First-principles data

In$_5$GaAsP$_2$Sb$_3$ (space group No. 6) | HSE06 (remark: doubtful: it includes the strain energy of another functional's geometry) | excess enthalpy over a mechanical mixture of Pm In$_5$GaAs$_3$Sb$_3$ and Pm In$_5$GaP$_3$Sb$_3$: 4.594 meV per atom